- Zr$_{2}$NbMoS$_{8}$ (Imm2, No. 44), V$_\text{S}^{×}$ (site 4 of 4), 24-atom simulation cell: DFT-HSE06 mean density of states in a window of roughly ±0.4 eV centred on E$_{F}$ 0.283 states/eV per atom